First-principles data

When a substitutional Ca impurity at the Sr site (CaSr) (12-fold site) in Ba11Sr3 (C2/m) (1 out of 6) is calculated with r2SCAN, the density of states within about 0.4 eV of the Fermi level is 1.721 states/eV per atom.
We ran r2SCAN on a neutral W-on-Ta antisite (12-fold site) in Ta2NbW5 (Pmm2) (32-atom cell) and found that its density of states within about 0.4 eV of the Fermi level is 0.717 states/eV per atom.
When AuSb3Se3 (P21/m) is calculated with HSE06, the density of states within about 0.4 eV of the Fermi level is 0.276 states/eV per atom.
We ran r2SCAN+SOC on Zr2TaSi2 (P4/mbm) (remark: doubtful: the average over energy may be far from the value at the Fermi level itself, and can even change the other way) and found that its density of states within about 0.4 eV of the Fermi level is 0.447 states/eV per atom.
We ran r2SCAN+rVV10 on neutral Mg on the Co site (MgCo) in Mg2CoAl3 (P63/mmc) (36-atom host supercell) and found that its density of states within about 0.4 eV of the Fermi level is 0.391 states/eV per atom.
When HgSbP (P3m1) is calculated with GAM, the density of states within about 0.4 eV of the Fermi level is 0.293 states/eV per atom.
When Ta3Nb4Co6 (R-3m) is calculated with HSE06, the density of states within about 0.4 eV of the Fermi level is 0.690 states/eV per atom.
We ran r2SCAN+SOC on Zr10AlSn5 (C2) (middle one of the dopant pairs) and found that its density of states within about 0.4 eV of the Fermi level is 0.569 states/eV per atom.